Simulation summary

C3 Ge4 Si5 (P3m1), neutral missing silicon atom (site 2 of 5), 48 atoms per supercell / r²SCAN+D3(BJ)+SOC / electronic density of states near the Fermi level (within about 0.4 eV): 0.163 states/eV per atom
AgGaOS (P21/c), (001) surface, 14.6 Å film / HSE06 / calculated band gap E$_g$: 2.50 eV
Cu5 Ge1 Pd6 (Cmmm) / PBEsol / minimum optical phonon frequency ω$_{min}$ at the Γ point (imaginary modes negative): 43.78 cm-1
GaTaO4 (Cmmm), F substituting for O (next to 1 Ga and 2 Ta), 1 in 16 / rMS-RPBEl (remark: doubtful: it includes the strain energy of another functional's geometry) / substitutional energy: 0.25 eV
Ni6 Se1 Sn1 Te1 (I4mm), (100)-oriented surface, 5.6 Å thick / PBEsol (remark: doubtful: the cells may differ in a second way, such as a distortion that only some of them made, so their differences needn't come from the stated change) / work function: 4.58 eV
Hf4InC2Sb (P-6m2) / PBEsol / cell volume per atom: 17.1 Å³/atom
Al5 Pt4 Rh1 (P4/m), (101)-oriented surface, 11.3 Å thick / PBEsol / work function: 4.68 eV
Ge1 Pd2 Si1 (P2$_1$), (100)-oriented surface, 14.8 Å thick / PBEsol / calculated band gap E$_g$: 0.00 eV
Cr1 Ni7 (P$\bar{6}$m2), copper-for-nickel substitution (site 1 of 3), sublattice concentration 1/21 / PBEsol / electronic density of states near the Fermi level (within about 0.4 eV): 1.747 states/eV per atom / spin polarization ratio near the Fermi energy: 16.71 % / largest on-site spin moment: 1.107 μB
Ag1 Mg1 Sr6, film, in (100) orientation,, ~9 Å thick ({110} of the parent tetragonal lattice), outermost Mg replaced by In / HSE06 / work function: 2.73 eV
Li2SrSnSe4 (I-42m), neutral Sr-on-Li antisite, 32-atom cell / LDA / calculated maximum bandgap in the neighbourhood of the Fermi energy: 1.495 eV / calculated HOMO-LUMO energy gap ΔE$_{HL}$: 0.000 eV
Al1 As1 Ga2 Sb2 (P2), phosphorus-for-antimony substitution (site 3 of 3), sublattice concentration 1/8 / DD-RSH-CAM / calculated maximum bandgap in the neighbourhood of the Fermi energy: 1.068 eV / calculated HOMO-LUMO energy gap ΔE$_{HL}$: 1.068 eV
Al6 Nb1 Ni3 Ta2 (Cm) / vdW-DF2 / electronic density of states near the Fermi level (within about 0.4 eV): 0.641 states/eV per atom
Ag1 Cd2 Ga1 Se4 (I$\bar{4}$2m), aluminum-for-gallium substitution, sublattice concentration 1/5 / r²SCAN / substitutional energy: -0.82 eV
beta-Ge$_3$N$_4$, zinc-for-germanium substitution, sublattice concentration 1/18 / DD-RSH-CAM / calculated maximum bandgap in the neighbourhood of the Fermi energy: 1.335 eV / calculated HOMO-LUMO energy gap ΔE$_{HL}$: 0.000 eV / total magnetic moment per cell: 2 μB / largest on-site spin moment: 0.668 μB
As3 Bi1 Se6 (P2$_1$/m), (010)-oriented surface, 3.8 Å thick / PBEsol / E$_{vac}$ − E$_{CBM}$: 3.99 eV
BaCa3Al8 (P3m1), Hf substituting for Ca (next to 12 Al, 3 Ba and 1 Ca), 1 in 9 / PBEsol / electronic density of states near the Fermi level (within about 0.4 eV): 0.507 states/eV per atom
Ni1 Pt1, film, in (001) orientation,, ~8 Å thick, outermost Ni replaced by Ru / r²SCAN (remark: doubtful) / net spin moment: 0.94 μB/atom
Hg3 Mg1 S6 Zn2 (Cm), selenium-for-sulfur substitution (next to 2 Hg and 2 Zn), sublattice concentration 1/18 / PET-OMat-S+D3(BJ) (machine-learned potential) / substitutional energy: 0.27 eV
Sn2 Te6 Ti1 (P$\bar{3}$1m) / MACE-MPA-0 (machine-learned potential) (remark: doubtful: it includes the strain energy of another functional's geometry) / formation energy from the elements: -0.33 eV/atom
Co1 Rh1 Zr2 (Cmcm) / r²SCAN / formation energy from the elements: -0.52 eV/atom
Au1 Br3 Cs4 (Cmmm), neutral missing gold atom, 32 atoms per supercell / r²SCAN+D3(BJ)-ATM / calculated maximum bandgap in the neighbourhood of the Fermi energy: 3.121 eV / calculated HOMO-LUMO energy gap ΔE$_{HL}$: 0.581 eV
Lu1 O3 Sc1 (Pnma) / PBEsol / calculated band gap E$_g$: 4.61 eV
Hf1 In1 Pt1 Rh1, film, in (100) orientation,, ~8 Å thick, outermost In replaced by Ga / HSE06 / electronic density of states near the Fermi level (within about 0.2 eV): 0.399 states/eV per atom
Co6 Fe1 Ga3 (P2$_1$/m) / SevenNet-l3i5 (machine-learned potential) / cell volume per atom: 11.8 Å³/atom
Ga1 Ir1 O6 Sr1 (P312), (11$\bar{2}$0)-oriented surface, 5.1 Å thick / PBEsol / E$_{vac}$ − E$_{CBM}$: 5.26 eV
Ga2AlP2As (Pmm2), Ge substituting for Al (next to 2 As and 2 P), 1 in 4 / MS0 / calculated maximum bandgap in the neighbourhood of the Fermi energy: 1.223 eV / calculated HOMO-LUMO energy gap ΔE$_{HL}$: 0.000 eV
2H-NbS$_2$ (P6$_3$/mmc), germanium-for-sulfur substitution, doped with 25% germanium / r²SCAN+rVV10 / electronic density of states near the Fermi level (within about 0.4 eV): 0.489 states/eV per atom
Mg2 S1 Te6 Zn5 (R3m), neutral missing magnesium atom (next to 1 S and 3 Te), supercell size: 42 atoms, reference: pure elements / LDA (remark: doubtful: it includes the strain energy of another functional's geometry) / formation energy: 3.58 eV
Nb1 S8 Sn2 Zr1 (Pm) / r²SCAN+D3(BJ) / electronic density of states near the Fermi level (within about 0.4 eV): 0.210 states/eV per atom
Hg1 Se2 Te3 Zn4 (R3m), (11$\bar{2}$0)-oriented surface, 8.5 Å thick / HSE06 / E$_{vac}$ − E$_{CBM}$: 3.60 eV
RhPt5Pd4 (P4/mmm) / PET-MAD-S 1.6 (machine-learned potential) / G$_{Hill}$: 49.81 GPa / E$_{VRH}$: 138.0 GPa / elastic stiffness constant C$_{11}$: 283.6 GPa / elastic stiffness constant C$_{12}$: 146.4 GPa / elastic stiffness constant C$_{13}$: 175.1 GPa / elastic stiffness constant C$_{33}$: 241.2 GPa